Calculated properties

At the PBEsol+SOC level, Zr at the Mo position (ZrMo) (site 1 of 2) in β-magnesium molybdate (1 in every 4 substituted) shows a total magnetization of the cell of 2 μB, a largest single-site spin moment (m_max) of 0.601 μB and a magnitude of the largest atomic orbital magnetic moment of 0.007 μB.